formula  case  functional  remark  electronic energy of the fourth transition state relative to the separated reactants (Hf-O breaks) [kJ/mol]  electronic energy of the product complex relative to the separated reactants [kJ/mol]
wet-etch step in which aqueous HF2⁻ breaks the Hf-O bond of the HfO2 cluster model Hf(OH)3-OHf(OH)3  no further explicit waters, etchant at 1 mol/L, a path on which the metal first binds the new group  ωB97M-V/SMD//B3LYP-D4  this method missed its lab check; includes the metal's uptake of water; the metal may hold too few waters; with so few waters the separated reactants lie too high, so the etchant seems too reactive; forms with a further bridge, which can be much lower, were left out  -127.8  -136.2